Simulation summary

Crystal	Symmetry	System	Functional	Remark	Result	measured
Y<sub>2</sub>Sc<sub>5</sub>N<sub>7</sub>	R-3m, #166	biaxial ε<sub>∥</sub> = -1.5%, (0001) plane	DFT (r2SCAN)	-	average volume per atom 12.1 Å3/atom	-
MgZnO<sub>2</sub>	P3m1, #156	-	PBE+D3(BJ)	-	orientationally averaged electronic relative permittivity ε<sub>r</sub>,∞ 3.739; long-wavelength refractive index n<sub>∞</sub> averaged over polarisation directions 1.934	-
Bi<sub>2</sub>PtSnO<sub>6</sub>	R-3, #148	-	DFT-PBEsol	-	enthalpy of formation -1.03 eV per atom	-
WPI	-	2D form	DFT (r2SCAN)	-	electronic density of states near the Fermi level (within about 0.2 eV) 0.569 states/eV per atom	-
CaCr<sub>2</sub>F<sub>8</sub>	I422, #97	-	PBE+U	-	maximum spin magnetic moment on a single atom 2.960 μB	-
In2GaP3	Imm2	+1.6% uniaxial strain along [010], other dimensions held	DFT-PBEsol	-	average electron effective mass 0.06 m0	-
BAlSb<sub>2</sub>	P-4m2, #115	-	PBEsol0	-	computed minimum vertical band gap 1.203 eV	-
YInAlGaO<sub>6</sub>	R3, #146	-	HSE06@PBE	-	computed band gap 4.45 eV	-
gray antimony (Sb)	-	biaxial ε<sub>∥</sub> = -0.75%, (10-10) plane	DFT-PBE	doubtful: the k-mesh, or the interpolation on it, may be too coarse	electronic density of states near the Fermi level (within about 0.2 eV) 0.077 states/eV per atom	-
ZrWC	P3m1, #156	same cell size and shape as TiWC	DFT-PBEsol	-	mean nearest-neighbour distance 2.103 Å; mean Zr-site bond distance (CN = 3) 2.176 Å	-
Pb<sub>2</sub>SnTiO<sub>6</sub>	Amm2, #38	-	MACE-MPA-0 (machine-learned potential)	without LO-TO splitting	maximum zone-center phonon frequency (no LO-TO splitting) 736 cm^-1	-
HfSn3O8	C222	-1.5% biaxial strain in the (001) plane	DFT (r2SCAN)	-	length of lattice vector a 5.552 Å; lattice parameter b 10.23 Å; unit cell dimension c 5.736 Å; crystal density 6.753 g/cm3; mean nearest-neighbour distance 2.050 Å; shortest Hf nearest-neighbour distance 2.049 Å	-
Ag<sub>3</sub>Cu<sub>3</sub>Sn<sub>2</sub>	Pmm2, #25	-	SevenNet-l3i5 (machine-learned potential)	without LO-TO splitting	maximum zone-center phonon frequency (no LO-TO splitting) 171 cm^-1	-
trigonal trimagnesium dibismuthide	-	-	WC	-	enthalpy of formation -0.26 eV per atom	formation enthalpy -0.263 eV/atom (298 K)
Mn<sub>3</sub>CoB<sub>4</sub>	Pm, #6	-	DFT-PBE	doubtful: it includes the strain energy of another functional's geometry	enthalpy of formation -0.42 eV per atom	-
SnSi7	Pmm2	-	GFN1-xTB (tight binding)	-	average volume per atom 22.9 Å3/atom	-